First-principles data

- orthorhombic NiCuAl3 (Imm2): PET-OMat-S (machine-learned potential) (remark: doubtful: it relaxed to a cell whose proportions differ from the given one's by over 8%) isotropic shear modulus μ (Hill approximation) 40.03 GPa, isotropic Young's modulus in the Voigt–Reuss–Hill (VRH) scheme 108.2 GPa, Poisson's ratio (Voigt–Reuss–Hill average) 0.351, polycrystalline longitudinal elastic wave velocity v_l 5.880 km s⁻¹, transverse acoustic velocity v_T in polycrystalline form 2.816 km s⁻¹, Debye temperature from elastic constants 397.2 K
- rhombohedral BaAl2GeO6 (R-3): MACE-MPA-0+D3(BJ) (machine-learned potential) isotropic shear modulus μ (Hill approximation) 47.66 GPa, isotropic Young's modulus in the Voigt–Reuss–Hill (VRH) scheme 126.3 GPa, elastic tensor component C11 287.4 GPa, elastic tensor component C12 95.49 GPa, elastic tensor component C13 41.81 GPa, elastic tensor component C33 187.4 GPa
- tetragonal BaWO4, started as C2/c: PET-OMAD-S (machine-learned potential) (remark: doubtful: a label or description may not fit the structure that was computed) isotropic shear modulus μ (Hill approximation) 24.54 GPa, isotropic Young's modulus in the Voigt–Reuss–Hill (VRH) scheme 64.86 GPa, elastic tensor component C11 94.18 GPa, elastic tensor component C12 56.53 GPa, elastic tensor component C13 41.80 GPa, elastic tensor component C33 81.22 GPa
- TlCaSbCl6 (P312): PET-OMat-S (machine-learned potential) isotropic shear modulus μ (Hill approximation) 5.15 GPa, isotropic Young's modulus in the Voigt–Reuss–Hill (VRH) scheme 13.75 GPa, elastic tensor component C11 27.93 GPa, elastic tensor component C12 16.71 GPa, elastic tensor component C13 9.51 GPa, elastic tensor component C33 12.88 GPa
- monoclinic SrCu5Te6 (C2/m): PET-MAD-S 1.6 (machine-learned potential) isotropic shear modulus μ (Hill approximation) 14.96 GPa, isotropic Young's modulus in the Voigt–Reuss–Hill (VRH) scheme 40.65 GPa, Poisson's ratio (Voigt–Reuss–Hill average) 0.359, polycrystalline longitudinal elastic wave velocity v_l 3.253 km s⁻¹, transverse acoustic velocity v_T in polycrystalline form 1.526 km s⁻¹, Debye temperature from elastic constants 174.4 K
- cubic MgCo2 (Fd-3m): MACE-MPA-0 (machine-learned potential) isotropic shear modulus μ (Hill approximation) 57.08 GPa, isotropic Young's modulus in the Voigt–Reuss–Hill (VRH) scheme 149.1 GPa, elastic tensor component C11 189.2 GPa, elastic tensor component C12 97.61 GPa, elastic tensor component C44 66.13 GPa, Poisson's ratio (Voigt–Reuss–Hill average) 0.306
- trigonal CaPdPO6 (P312), on the lattice of BaPdPO6: GGA-PBEsol isotropic shear modulus μ (Hill approximation) 26.53 GPa, isotropic Young's modulus in the Voigt–Reuss–Hill (VRH) scheme 68.63 GPa, elastic tensor component C11 195.7 GPa, elastic tensor component C12 69.33 GPa, elastic tensor component C13 -3.24 GPa, elastic tensor component C33 72.33 GPa
- orthorhombic Sc2MnRh3 (Cmmm): PET-OMat-S (machine-learned potential) isotropic shear modulus μ (Hill approximation) 62.37 GPa, isotropic Young's modulus in the Voigt–Reuss–Hill (VRH) scheme 162.7 GPa, Poisson's ratio (Voigt–Reuss–Hill average) 0.304, polycrystalline longitudinal elastic wave velocity v_l 5.301 km s⁻¹, transverse acoustic velocity v_T in polycrystalline form 2.810 km s⁻¹, Debye temperature from elastic constants 371.9 K
- TiGa2 (Cmmm): SevenNet-0 (machine-learned potential) isotropic shear modulus μ (Hill approximation) 21.73 GPa, isotropic Young's modulus in the Voigt–Reuss–Hill (VRH) scheme 60.43 GPa, Poisson's ratio (Voigt–Reuss–Hill average) 0.391, polycrystalline longitudinal elastic wave velocity v_l 4.304 km s⁻¹, transverse acoustic velocity v_T in polycrystalline form 1.823 km s⁻¹, Debye temperature from elastic constants 244.2 K
- NaBaZnSb (F-43m), on the lattice of NaBaHgSb: r²SCAN isotropic shear modulus μ (Hill approximation) 9.25 GPa, isotropic Young's modulus in the Voigt–Reuss–Hill (VRH) scheme 24.43 GPa, elastic tensor component C11 41.21 GPa, elastic tensor component C12 13.35 GPa, elastic tensor component C44 6.99 GPa
- orthorhombic P2S3 (Pnma): PET-OMAD-S+D3(BJ) (machine-learned potential) isotropic shear modulus μ (Hill approximation) 21.01 GPa, isotropic Young's modulus in the Voigt–Reuss–Hill (VRH) scheme 51.11 GPa, Poisson's ratio (Voigt–Reuss–Hill average) 0.216
- rhombohedral In6Se3S2 (R-3m): PET-OMat-S (machine-learned potential) isotropic shear modulus μ (Hill approximation) 15.72 GPa, isotropic Young's modulus in the Voigt–Reuss–Hill (VRH) scheme 41.05 GPa, elastic tensor component C11 61.57 GPa, elastic tensor component C12 25.06 GPa, elastic tensor component C13 26.00 GPa, elastic tensor component C33 43.77 GPa
- rhombohedral ZrGeO4 (R-3m): rigid-ion Morse (force field) isotropic shear modulus μ (Hill approximation) 81.42 GPa, isotropic Young's modulus in the Voigt–Reuss–Hill (VRH) scheme 222.9 GPa, elastic tensor component C11 376.9 GPa, elastic tensor component C12 206.1 GPa, elastic tensor component C13 248.0 GPa, elastic tensor component C33 413.1 GPa
- VIr3 (I4/mmm): PET-OMat-S (machine-learned potential) isotropic shear modulus μ (Hill approximation) 191.8 GPa, isotropic Young's modulus in the Voigt–Reuss–Hill (VRH) scheme 479.2 GPa, elastic tensor component C11 489.3 GPa, elastic tensor component C12 241.5 GPa, elastic tensor component C13 219.3 GPa, elastic tensor component C33 527.3 GPa
- monoclinic MgCd3TeSe3 (Cm): PET-OMAD-S (machine-learned potential) isotropic shear modulus μ (Hill approximation) 13.57 GPa, isotropic Young's modulus in the Voigt–Reuss–Hill (VRH) scheme 37.05 GPa, Poisson's ratio (Voigt–Reuss–Hill average) 0.365, polycrystalline longitudinal elastic wave velocity v_l 3.519 km s⁻¹, transverse acoustic velocity v_T in polycrystalline form 1.620 km s⁻¹, Debye temperature from elastic constants 176.6 K
- cubic BaSrScFeO6 (F-43m): r²SCAN (remark: not the ground state) isotropic shear modulus μ (Hill approximation) 99.51 GPa, isotropic Young's modulus in the Voigt–Reuss–Hill (VRH) scheme 248.1 GPa, elastic tensor component C11 293.4 GPa, elastic tensor component C12 97.79 GPa, elastic tensor component C44 100.7 GPa, largest local spin magnetic moment μ_spin 2.433 μ_B
- orthorhombic TiSi3C4 (Amm2): GGA-PBEsol isotropic shear modulus μ (Hill approximation) 113.6 GPa, isotropic Young's modulus in the Voigt–Reuss–Hill (VRH) scheme 287.2 GPa, Poisson's ratio (Voigt–Reuss–Hill average) 0.264, polycrystalline longitudinal elastic wave velocity v_l 10.20 km s⁻¹, transverse acoustic velocity v_T in polycrystalline form 5.776 km s⁻¹
- Sc2HfNiCu2Al3 (Amm2): PET-OMat-S (machine-learned potential) isotropic shear modulus μ (Hill approximation) 46.33 GPa, isotropic Young's modulus in the Voigt–Reuss–Hill (VRH) scheme 121.4 GPa, Poisson's ratio (Voigt–Reuss–Hill average) 0.311, polycrystalline longitudinal elastic wave velocity v_l 5.278 km s⁻¹, transverse acoustic velocity v_T in polycrystalline form 2.767 km s⁻¹, Debye temperature from elastic constants 363.3 K
- orthorhombic Fr3RbCu4 (Pmmm): PET-MAD-S 1.6 (machine-learned potential) isotropic shear modulus μ (Hill approximation) 5.29 GPa, isotropic Young's modulus in the Voigt–Reuss–Hill (VRH) scheme 13.91 GPa, Poisson's ratio (Voigt–Reuss–Hill average) 0.314, polycrystalline longitudinal elastic wave velocity v_l 1.934 km s⁻¹, transverse acoustic velocity v_T in polycrystalline form 1.008 km s⁻¹, Debye temperature from elastic constants 98.03 K
- orthorhombic In2Au4SbBi (Fmmm): PET-OMat-S (machine-learned potential) (remark: doubtful: it relaxed to a cell whose proportions differ from the given one's by over 8%) isotropic shear modulus μ (Hill approximation) 8.92 GPa, isotropic Young's modulus in the Voigt–Reuss–Hill (VRH) scheme 25.49 GPa, Poisson's ratio (Voigt–Reuss–Hill average) 0.429, polycrystalline longitudinal elastic wave velocity v_l 2.503 km s⁻¹, transverse acoustic velocity v_T in polycrystalline form 0.884 km s⁻¹, Debye temperature from elastic constants 103.0 K
- tetragonal PdCoPt2 (P4/mmm): PET-OMat-S (machine-learned potential) isotropic shear modulus μ (Hill approximation) 74.07 GPa, isotropic Young's modulus in the Voigt–Reuss–Hill (VRH) scheme 197.3 GPa, elastic tensor component C11 263.3 GPa, elastic tensor component C12 173.9 GPa, elastic tensor component C13 157.9 GPa, elastic tensor component C33 259.4 GPa
- tetragonal PbAl2S4 (I422): vdW-DF2 isotropic shear modulus μ (Hill approximation) 18.55 GPa, isotropic Young's modulus in the Voigt–Reuss–Hill (VRH) scheme 47.54 GPa, elastic tensor component C11 48.99 GPa, elastic tensor component C12 29.20 GPa, elastic tensor component C13 18.33 GPa
- tetragonal Sc3Al2N5 (I-4m2): PET-MAD-S 1.6 (machine-learned potential) isotropic shear modulus μ (Hill approximation) 64.34 GPa, isotropic Young's modulus in the Voigt–Reuss–Hill (VRH) scheme 170.5 GPa, elastic tensor component C11 289.9 GPa, elastic tensor component C12 58.75 GPa, elastic tensor component C13 135.4 GPa, elastic tensor component C33 223.1 GPa
- La2CoAuC (P4/mmm): MACE-MPA-0 (machine-learned potential) isotropic shear modulus μ (Hill approximation) 30.72 GPa, isotropic Young's modulus in the Voigt–Reuss–Hill (VRH) scheme 82.51 GPa, elastic tensor component C11 142.3 GPa, elastic tensor component C12 48.84 GPa, elastic tensor component C13 46.35 GPa, elastic tensor component C33 239.0 GPa